DFT results

Q: What does r2SCAN give for YPd2ZnGa2 [P-3m1, trigonal]?
A: The formation enthalpy is -0.72 eV atom⁻¹.

Task: estimate the HSE06 result for NiRu2 [P-3m1, trigonal] (remark: doubtful: it includes the strain energy of another functional's geometry).
Answer: formation enthalpy 0.27 eV atom⁻¹

Task: estimate the MACE-MPA-0 (machine-learned potential) result for TiNiCo4 [F-43m, cubic].
Answer: formation enthalpy -0.11 eV atom⁻¹

Task: estimate the HSE06 result for LaPt2Si [R-3m, rhombohedral] (remark: doubtful: it includes the strain energy of another functional's geometry).
Answer: formation enthalpy -1.16 eV atom⁻¹

Task: estimate the HSE06 result for VNiSi [C2/m, monoclinic].
Answer: formation enthalpy -0.46 eV atom⁻¹

Task: estimate the PET-MAD-S 1.6 (machine-learned potential) result for ordered LiSn0.5Ge0.5S2 [I-42m, tetragonal].
Answer: formation enthalpy -0.89 eV atom⁻¹

Q: What does LDA give for CaAu2Al [P63/mmc, hexagonal]?
A: The formation enthalpy is -0.72 eV atom⁻¹.

Task: estimate the rev-vdW-DF2 result for BaMg2AuZn [I4mm].
Answer: formation enthalpy -0.42 eV atom⁻¹

Q: What does PBEsol give for Na2TlBiI6 [R3]?
A: The formation enthalpy is -0.97 eV atom⁻¹.

Task: estimate the BLYP result for Sc2In3Ga3N8 [P3m1] (remark: doubtful: it includes the strain energy of another functional's geometry).
Answer: formation enthalpy -0.45 eV atom⁻¹

Q: What does rVV10 give for Pt2Si2S3O3 [Cm, monoclinic]?
A: The formation enthalpy is -1.13 eV atom⁻¹.

Task: estimate the HSE06 result for Pt4S7Te [R3m].
Answer: formation enthalpy -0.45 eV atom⁻¹

Task: estimate the MACE-MPA-0 (machine-learned potential) result for Sc3CuNi2 [P4/mmm, tetragonal].
Answer: formation enthalpy -0.43 eV atom⁻¹

Task: estimate the r²SCAN+D3(BJ) result for Na2Be2SbAs [P-6m2] (1 + 1 superlattice).
Answer: formation enthalpy -0.37 eV atom⁻¹

Q: What does AM05 give for NbSiC2 [P63mc] (remark: doubtful: it includes the strain energy of another functional's geometry)?
A: The formation enthalpy is 0.15 eV atom⁻¹.

Q: What does rSCAN give for Pt2AuZn3 [P4/mmm, tetragonal]?
A: The formation enthalpy is -0.48 eV atom⁻¹.

Q: What does HSE06 give for MgZn2SSe2 [Immm]?
A: The formation enthalpy is -0.86 eV atom⁻¹.

Task: estimate the HSE06 result for ordered ZrS1.5Te0.5 [P3m1, trigonal] (remark: doubtful: it includes the strain energy of another functional's geometry).
Answer: formation enthalpy -1.55 eV atom⁻¹

Task: estimate the HSE06 result for LiBaScAs2 [I-4m2, tetragonal].
Answer: formation enthalpy -1.29 eV atom⁻¹

Task: estimate the r2SCAN result for ordered Ga2Te2.5Se0.5 [P1, triclinic].
Answer: formation enthalpy -0.45 eV atom⁻¹

Task: estimate the PET-OMAD-S (machine-learned potential) result for La2CSe [P63/mmc, hexagonal].
Answer: formation enthalpy -0.90 eV atom⁻¹

Q: What does RPA@r²SCAN give for B4As3P [Cm, monoclinic]?
A: The formation enthalpy is -0.22 eV atom⁻¹.

Task: estimate the PBEsol result for CaMo2O4 [I41/amd, tetragonal].
Answer: formation enthalpy -1.98 eV atom⁻¹

Task: estimate the r2SCAN result for Rb2K2OBr2 [I4/mmm, tetragonal].
Answer: formation enthalpy -1.71 eV atom⁻¹

Q: What does revTPSS give for InAlPAs [Pmc21] (remark: doubtful: it includes the strain energy of another functional's geometry)?
A: The formation enthalpy is -0.32 eV atom⁻¹.

Task: estimate the PBEsol result for CsBeP [P63/mmc, hexagonal].
Answer: formation enthalpy -0.35 eV atom⁻¹

Task: estimate the r²SCAN+rVV10 result for MnCo2 [Fd-3m, cubic].
Answer: formation enthalpy -0.12 eV atom⁻¹

Task: estimate the SevenNet-l3i5 (machine-learned potential) result for Sc2AuCu [Fm-3m, cubic].
Answer: formation enthalpy -0.55 eV atom⁻¹

Task: estimate the MS-B86bl result for ScCo4Zn [F-43m, cubic].
Answer: formation enthalpy -0.21 eV atom⁻¹

Q: What does PET-OMat-S (machine-learned potential) give for Pd5Pb [R32]?
A: The formation enthalpy is -0.17 eV atom⁻¹.

Task: estimate the PBEsol result for RbHCl2 [I4/mcm, tetragonal].
Answer: formation enthalpy -1.34 eV atom⁻¹

Task: estimate the MS2 result for Ga7N3Sb4 [R3, rhombohedral] (remark: doubtful: it includes the strain energy of another functional's geometry).
Answer: formation enthalpy 0.00 eV atom⁻¹